Crystal; Case; Functional; Remark; Result
an extra V atom in amorphous Ru50Zr50; relaxed from the largest voids, mean over sites; r2SCAN; "this method missed its lab check; a learned potential made the glass; some hops end in hardly any well; single hops understate the barrier to diffusion"; E_m of the easiest single hop 1.18 eV
excess P atom in non-crystalline WSi2; inserted into the largest voids, then relaxed, average over sites; PBEsol on r²SCAN geometries; "the same calculation in r2SCAN missed its lab check; a learned potential made the glass; single hops understate the barrier to diffusion"; "E_m of the easiest single hop 1.08 eV; solution energy at the saddle point of the lowest-barrier hop, relative to bulk P 0.98 eV"
an extra Si atom in amorphous W64B20N16; relaxed from the largest voids, mean over sites; PBEsol on r²SCAN geometries; "the same calculation in r2SCAN missed its lab check; a learned potential made the glass; a lower path may be missing; single hops understate the barrier to diffusion"; "E_m of the easiest single hop 1.70 eV; solution energy at the saddle point of the lowest-barrier hop, relative to bulk Si 1.40 eV"
excess Na atom in non-crystalline Zr41Si11N48; inserted into the largest voids, then relaxed, average over sites; r2SCAN; "this method missed its lab check; a learned potential made the glass; other atoms move most in some hops; single hops understate the barrier to diffusion"; "E_m of the easiest single hop 1.57 eV; solution energy at the saddle point of the lowest-barrier hop, relative to bulk Na 1.86 eV"
excess P atom in non-crystalline NbN; inserted into the largest voids, then relaxed, average over sites; r2SCAN; "this method missed its lab check; a learned potential made the glass; the glass settled further at some sites; single hops understate the barrier to diffusion"; "E_m of the easiest single hop 1.26 eV; solution energy at the saddle point of the lowest-barrier hop, relative to bulk P 2.02 eV"
excess Bi atom in non-crystalline W2C; inserted into the largest voids, then relaxed, average over sites; r2SCAN; "this method missed its lab check; a learned potential made the glass; other atoms move most in some hops; single hops understate the barrier to diffusion"; E_m of the easiest single hop 1.91 eV
excess Ga atom in non-crystalline MoN; inserted into the largest voids, then relaxed, average over sites; PBEsol on r²SCAN geometries; "the same calculation in r2SCAN missed its lab check; a learned potential made the glass; single hops understate the barrier to diffusion"; "E_m of the easiest single hop 1.73 eV; solution energy at the saddle point of the lowest-barrier hop, relative to bulk Ga 1.89 eV"
excess Y atom in non-crystalline Ti42Si8N50; inserted into the largest voids, then relaxed, average over sites; r2SCAN; "this method missed its lab check; a learned potential made the glass; a lower path may be missing; the glass settled further at some sites; single hops understate the barrier to diffusion"; "E_m of the easiest single hop 2.20 eV; solution energy at the saddle point of the lowest-barrier hop, relative to bulk Y 0.60 eV"
excess K atom in non-crystalline Ru50Ti50; inserted into the largest voids, then relaxed, average over sites; RPBE on r²SCAN geometries; "the same calculation in r2SCAN missed its lab check; a learned potential made the glass; the glass settled further at some sites; single hops understate the barrier to diffusion"; E_m of the easiest single hop 0.94 eV
excess Mg atom in non-crystalline Ti38B25N37; inserted into the largest voids, then relaxed, average over sites; PBEsol on r²SCAN geometries; "the same calculation in r2SCAN missed its lab check; a learned potential made the glass; other atoms move most in some hops; single hops understate the barrier to diffusion"; "E_m of the easiest single hop 1.42 eV; solution energy at the saddle point of the lowest-barrier hop, relative to bulk Mg 0.95 eV"
an extra Sb atom in amorphous TiN; relaxed from the largest voids, mean over sites; RPBE on r²SCAN geometries; "the same calculation in r2SCAN missed its lab check; a learned potential made the glass; other atoms move most in some hops; some hops don't start from their lowest state; the glass settled further at some sites; single hops understate the barrier to diffusion"; E_m of the easiest single hop 1.68 eV
an extra Pt atom in amorphous Ta50N32O18; relaxed from the largest voids, mean over sites; RPBE on r²SCAN geometries; "the same calculation in r2SCAN missed its lab check; a learned potential made the glass; other atoms move most in some hops; the glass settled further at some sites; single hops understate the barrier to diffusion"; "E_m of the easiest single hop 1.72 eV; solution energy at the saddle point of the lowest-barrier hop, relative to bulk Pt 2.28 eV"